formula  space group  case  theory  result  experiment
AlAu2GaO4  P-3m1  -  r²SCAN  average volume per atom 11.6 Å3/atom  -
ZnGaON  P3m1  -  HSE06  average volume per atom 11.6 Å3/atom  -
Mo3Se4Te2  C2/c  -  HSE06  computed E_gap 1.33 eV  -
Bi8Cd4Li7Mg4Na  Cm  -  r2SCAN+rVV10  net magnetic moment μ 0.00 μB per atom  -
GdO3Ti  Pnma  bands: r2scan, kelvin: 600  r2SCAN+DMFT on the frontier bands at 600 K  instantaneous on-site magnetic moment along a single axis from dynamical mean-field theory applied to the frontier bands 1 μ_B  -
wurtzite ZnO  P63mc  -  r2SCAN, quasi-harmonic to first order  mean linear thermal expansion coefficient at 300 K from r2SCAN 4.1 ppm/°C; mean α_L (r²SCAN, 300–1000 K) 5.7 ppm/°C; Grüneisen γ (300 K, r²SCAN) 0.65; constant-volume thermal pressure coefficient at 300 K from the r2SCAN functional 1.81 MPa/K  linear thermal expansion coefficient 3 10⁻⁶/K (ceramic, 298 K, 0.5% porosity), Grüneisen parameter 0.801 (wurtzite, 298 K, thermodynamic, from expansion, bulk modulus and heat capacity)
TlAg3S2  P-3m1  -  HSE06  computed E_gap 1.83 eV  -
bismuth disulfide  C2/m  -  r2SCAN+rVV10  net magnetic moment μ 0.00 μB per atom  -
(103)-oriented BBe2CuS4 surface  I-4  -  r2SCAN+rVV10  surface energy σ 0.90 J/m²  -
Li2PdZn  Fm-3m  -  r²SCAN  net magnetic moment μ 0.00 μB per atom  -
BaLaO2  I41/amd  -  r²SCAN  polarization contrast in reflectance at 633 nm 13 points; redness minus yellowness (a* − b*) 9.0  -
Ge2Te5Zn3  R3m  -  r2SCAN with independent particles and HSE06's gap, at long wavelengths  long-wavelength birefringence in the independent-particle approximation 0.343; independent-particle refractive index in the long-wavelength limit 3.73  -